Si (Fd-3m), interstitial lanthanum atom at a pure-edge Lomer dislocation, Burgers vector 1/2⟨110⟩, line along ⟨110⟩, glide plane (001), core structure: 5/7 ring, one defect per 15.4 Å of line
functional: DFT-r2SCAN
remark: this method missed its lab check; the clean core has a lower form, which was corrected for; the crystal between the cell's cores is strongly sheared
Eb to the dislocation (q = +1, Eb > 0 attractive): 3.97 eV
Eb to the dislocation (q = 0, Eb > 0 attractive): 3.99 eV
Eb to the dislocation (q = -1, Eb > 0 attractive): 4.14 eV